Simulation summary

Calculations on CsK2TcO4 [No. 121] with r2SCAN shifted to the HSE06 gap yield a RI (long-wavelength limit) of 1.77, an ion-clamped dielectric constant of 3.13, an index of refraction at 589 nm of 1.82, a static electronic birefringence of 0.041, a Δn(589 nm) of 0.058 and a direct-transition absorption onset at α = 1 × 10⁴ cm⁻¹ of 2.90 eV.